amorphous In-Ga oxide (In:Ga = 2:1), O atom (bonded to 2 In and 1 Ga; 3.06 Å from the defect) at an O vacancy holding one H (charge +1; as H on metal; the missing O was bonded to 2 In and 1 Ga; nearest metals In at 1.9 Å, In at 2.1 Å, Ga at 2.6 Å, Ga at 3.1 Å and Ga at 3.3 Å); r²SCAN (remark: not checked against measurements; a learned potential made the glass; without the cell's charged background, about 0.2 eV higher per unit of positive charge; with the core hole its sign may differ); initial-state O 1s binding-energy shift (relative to its element's mean in the defect-free film) -0.30 eV; initial-state O 1s binding-energy shift (relative to the same atom without the defect) 0.05 eV
Ni2Al3 (01-11) surface (P-3m1), outer planes as cut: Ni/Al/Ni/Al at depths of 0.0/0.5/1.1/1.4 Å, axes: 4.0 × 4.0 × 4.9 Å; r2SCAN+rVV10//rev-vdW-DF2 (remark: not checked against measurements); surface energy (at mid-range chemical potentials) 3.14 J/m2
Co/GaS monolayer with one upper-face S monovacancy (one Co atom, no substrate); HSE06+rVV10 on r2SCAN+rVV10 geometries (remark: not checked against measurements; a trap on the path costs more to leave; from below, a trap on the path costs more to leave; leaving the opening costs more); barrier to pass through the sheet from where it lands (from above) 1.45 eV; barrier to pass through the sheet from where it lands (from below) 0.76 eV
α-cristobalite SiO2(101) slab with single (Q3) silanols at a coverage of 4.9 nm⁻², W atom (in C8H19N2OW; bonded to 2 N and O, and to O of the surface) of the adsorbed product of the step O-W(NtBu)2(NMe2)* + H2O → O-W(NtBu)2(OH)* + HNMe2 (earlier: W(NtBu)2(NMe2)2 binds at O-H and loses NMe2 as HNMe2), adsorbed at an areal density of 0.61/nm²; r2SCAN+rVV10 (remark: the product may have lower forms); shortest bond length W-N 1.75 Å; longest bond length W-N 1.76 Å; bond length W-O 1.92 Å; bond length W-O (to the surface) 1.89 Å; height above the adsorbate-free surface's top heavy atom 1.4 Å
amorphous InGaZnO4 (a-InGaZnO4), O atom (bonded to 1 Ga and 3 Zn at 1.81 to 2.19 Å), melt-quench model no. 1, without defects; HSE06 on r2SCAN geometries (remark: such values missed their lab check; a learned potential made the glass); quadrupole coupling C_Q of ¹⁷O -3.53 MHz
isolated neutral Al–Br atom pair, state: lowest found, energy reference: free atoms; scalar-relativistic Hartree-Fock (remark: not checked against measurements); interaction energy (1.1 Å apart) 58.95 eV; interaction energy (1.2 Å apart) 39.97 eV; interaction energy (1.3 Å apart) 26.28 eV; interaction energy (1.4 Å apart) 16.47 eV; interaction energy (1.5 Å apart) 9.593 eV; interaction energy (1.6 Å apart) 4.859 eV
HfZrO4 (P21), P on O's site, an ordered alloy, on the 2a site with 2 Zr + 1 Hf + 1 O neighbours at a mean 2.21 Å; HSE (remark: an unsure finite-size correction; the host's gap may be too narrow; not checked against measurements); transition level above valence band (+5/+3) 2.66 eV; transition level below conduction band (+5/+3) 3.08 eV
bare (001) surface of C54-TiSi2, surface Si atom (bonded to 2 Si and 3 Ti, and to O of the adsorbate; 0.1 Å above the adsorbate-free surface's top heavy atom) beside adsorbed atomic O, adsorbed at an areal density of 0.64/nm²; r2SCAN on r2SCAN+rVV10 geometries (remark: the thin slab distorts; the surface is metastable, as it has a lower form); Bader charge of Si (ground state) 0.42 e; Bader charge of Si (with the core hole, counting its charge) -0.05 e